First-principles data

Calculations on a Cu–Ga defect pair (Cuᵢ–Ga_{Al}) in α-Al₂O₃ (R-3c, no. 167) (charge +3, spin 1, about C1 symmetry, nucleus: Cu with 6 O at 1.90 to 1.92 Å and 1 Al at 2.28 Å, part of the defect and with the most spin) with HSE06 (remark: transition-metal guests' couplings missed their lab check; much of the isotropic part may be the PAW potential's error; the orbital term is left out, and may be large) yield a ⁶³Cu HFC principal component of least magnitude of -285 MHz, a middle-magnitude principal ⁶³Cu HFCC of -286 MHz, a principal copper-63 hyperfine component of greatest magnitude of -312 MHz and a core-electron part A1c of the ⁶³Cu contact hyperfine coupling of -146 MHz.